Computed values

[transition-state theory on ωB97M-V//r2SCAN+rVV10] amorphous Al2O3 with 7.2×10¹⁴ OH/cm², reaction O-[C3H9Si]* + MoO2Cl2 → O-MoOCl2(O[C3H9Si])* at a full inhibitor layer of (dimethylamino)trimethylsilane (bound by SiMe3(NMe2) + H* → SiC3H9* + C2H7N; 2.7 per nm²), supercell area 1.11 nm², p_gas = 10 Pa (remark: not checked against measurements; one patch of a glass that a learned potential made; the product can fall back, so it assumes a further step that takes 1 s; the slab has a lower form; with estimated vibrations): log10 of the site-normalized net reaction rate in s⁻¹ at 250 °C, with competing channels neglected = -6.5, log10 of the site-normalized net reaction rate in s⁻¹ at 400 °C, with competing channels neglected = -5.4, log10 of the site-normalized net reaction rate in s⁻¹ at 550 °C, with competing channels neglected = -6.6
[transition-state theory on rev-vdW-DF2//r2SCAN+rVV10] bare TiN(100), reaction [C5H7O2]* + Mo(MeCp)(CO)2(NO) → [C5H7O2]Mo(MeCp)(CO)(NO)* + CO (Mo(MeCp)(CO)2(NO) = dicarbonyl(methylcyclopentadienyl)(nitrosyl)molybdenum) at a full inhibitor layer of acetylacetone (enol) (bound by Hacac → C5H7O2* + ½ H2; 3.4 per nm²), 1.78 nm² cell, gas at 10 Pa (remark: not checked against measurements; from a constrained structure, not a true saddle; its electronic state is in doubt; the final products' energy is unknown; with estimated vibrations): log10 of the site-normalized net reaction rate in s⁻¹ at 150 °C, with competing channels neglected = -47.2, log10 of the site-normalized net reaction rate in s⁻¹ at 250 °C, with competing channels neglected = -38.9, log10 of the site-normalized net reaction rate in s⁻¹ at 350 °C, with competing channels neglected = -33.2
[transition-state theory on HSE06-D3(BJ)//r2SCAN+rVV10] native copper oxide modeled as Cu2O(100) with 5.6 bridging OH nm⁻², reaction O-H* + Ru(tmm)(CO)3 → O-Ru(CO)3(tmm·H)* (Ru(tmm)(CO)3 = tricarbonyl(trimethylenemethane)ruthenium) at a full inhibitor layer of (dimethylamino)trimethylsilane (bound by SiMe3(NMe2) + H* → SiC3H9* + C2H7N; 2.8 per nm²), less one molecule per cell,, supercell area 1.43 nm², p_gas = 10 Pa (remark: not checked against measurements; the product can fall back, so it assumes a further step that takes 1 s; with estimated vibrations): log10 of the site-normalized net reaction rate in s⁻¹ at 150 °C, with competing channels neglected = -16.0, log10 of the site-normalized net reaction rate in s⁻¹ at 250 °C, with competing channels neglected = -15.6, log10 of the site-normalized net reaction rate in s⁻¹ at 350 °C, with competing channels neglected = -15.3
[transition-state theory on optB88-vdW//r2SCAN+rVV10] Pt(111) (clean surface), reaction Hf(NMe2)4 → C8H23HfN4* + H* (by C-H scission; Hf(NMe2)4 = tetrakis(dimethylamido)hafnium) at a full inhibitor layer of ethanol (bound by EtOH → C2H5O* + ½ H2; 4.2 per nm²), supercell area 1.67 nm², p_gas = 10 Pa (remark: not checked against measurements; assumes that the H is carried off; from a constrained structure, not a true saddle; the reference layer relaxed to a lower form; with estimated vibrations): log10 of the site-normalized net reaction rate in s⁻¹ at 150 °C, with competing channels neglected = 3.9, log10 of the site-normalized net reaction rate in s⁻¹ at 250 °C, with competing channels neglected = 2.3, log10 of the site-normalized net reaction rate in s⁻¹ at 350 °C, with competing channels neglected = 1.0
[transition-state theory on optB88-vdW//r2SCAN+rVV10] Ru(0001) (clean surface), reaction C2H3O2* + H2O → AcOH + OH* at a full inhibitor layer of acetic acid (bound by AcOH → C2H3O2* + ½ H2; 7.6 per nm²), supercell area 1.57 nm², p_gas = 10 Pa (remark: r2SCAN+rVV10 missed its lab check on layers' densities and losses; includes a rearrangement of the surface): log10 of the site-normalized net reaction rate in s⁻¹ at 150 °C, with competing channels neglected = -10.8, log10 of the site-normalized net reaction rate in s⁻¹ at 250 °C, with competing channels neglected = -7.5, log10 of the site-normalized net reaction rate in s⁻¹ at 350 °C, with competing channels neglected = -5.5, log10 of the site-normalized net reaction rate in s⁻¹ at 450 °C, with competing channels neglected = -4.4
[transition-state theory on ωB97M-V//r2SCAN+rVV10] amorphous SiO2 with 4.1×10¹⁴ OH/cm², reaction [C2H2N3]* + HfCl4 → Cl* + [C2H2N3]HfCl3 at a full inhibitor layer of 1,2,4-triazole (bound by triazole + OH* → C2H2N3* + H2O; 3.4 per nm²), less one molecule per cell,, supercell area 1.45 nm², p_gas = 10 Pa (remark: not checked against measurements; one patch of a glass that a learned potential made; the slab has a lower form; with estimated vibrations): log10 of the site-normalized net reaction rate in s⁻¹ at 150 °C, with competing channels neglected = -6.9, log10 of the site-normalized net reaction rate in s⁻¹ at 250 °C, with competing channels neglected = -3.1, log10 of the site-normalized net reaction rate in s⁻¹ at 350 °C, with competing channels neglected = -0.8
[transition-state theory on r2SCAN+rVV10] W(110) (clean surface), reaction HfCl4 → HfCl3* + Cl* at a full inhibitor layer of acetic acid (bound by AcOH → C2H3O2* + ½ H2; 7.4 per nm²), supercell area 1.48 nm², p_gas = 10 Pa (remark: not checked against measurements; from a constrained structure, not a true saddle; the inhibitors move aside, over an unknown barrier; the product can fall back, so it assumes a further step that takes 1 s; the top may be a constrained point on the way into the layer; with estimated vibrations): log10 of the site-normalized net reaction rate in s⁻¹ at 150 °C, with competing channels neglected = -17.5, log10 of the site-normalized net reaction rate in s⁻¹ at 250 °C, with competing channels neglected = -16.8, log10 of the site-normalized net reaction rate in s⁻¹ at 350 °C, with competing channels neglected = -16.3
[transition-state theory on rev-vdW-DF2//r2SCAN+rVV10] bare Cu(111), reaction MoO2Cl2 → MoO2Cl* + Cl* at a full inhibitor layer of acetylacetone (enol) (bound by Hacac → C5H7O2* + ½ H2; 2.7 per nm²), 1.48 nm² cell, gas at 10 Pa (remark: not checked against measurements; from a constrained structure, not a true saddle; the adsorbed precursor is ionized, so this holds only at about one per cell; the inhibitors move aside, over an unknown barrier; the product can fall back, so it assumes a further step that takes 1 s; the top may be a constrained point on the way into the layer; with estimated vibrations): log10 of the site-normalized net reaction rate in s⁻¹ at 250 °C, with competing channels neglected = -0.8, log10 of the site-normalized net reaction rate in s⁻¹ at 400 °C, with competing channels neglected = -3.5, log10 of the site-normalized net reaction rate in s⁻¹ at 550 °C, with competing channels neglected = -5.2